DFT results

SiO<sub>2</sub>(101) (α-cristobalite, single SiOH: 4.9 nm⁻²), surface O atom (bonded to H and Si, and to Ta of the adsorbate; donating an H bond to O; level with the adsorbate-free surface's top heavy atom) beside intact adsorbed Ta(OMe)5, 0.61 nm⁻² coverage; PBEsol ΔSCF on r²SCAN+rVV10 geometries (remark: its lab check passed, but had no case like this); E<sub>B</sub>(O 1s) (adsorbate-free surface E<sub>vac</sub> = 0, calibrated to one experimental line): 538.87 eV; binding energy offset of the oxygen 1s photoemission peak from the substrate's own peak: 0.93 eV
non-crystalline HfO<sub>2</sub> carrying 6.7 OH per nm² of surface, surface O atom (bonded to Hf, and to Hf of the adsorbate; 0.3 Å below the adsorbate-free surface's top heavy atom) beside the adsorbed product of the step O-H* + O-Hf(NMe2)3* → (O)2Hf(NMe2)2* + HNMe2 (earlier: Hf(NMe2)4 binds at O-H and loses NMe2 as HNMe2), 0.84 nm⁻² coverage; HSE06 ΔSCF on r²SCAN+rVV10 geometries (remark: its lab check passed, but had no case like this; one small patch, and a learned potential made the glass; the product may have lower forms); E<sub>B</sub>(O 1s) (adsorbate-free surface E<sub>vac</sub> = 0, calibrated to one experimental line): 534.07 eV; binding energy offset of the oxygen 1s photoemission peak from the substrate's own peak: -0.28 eV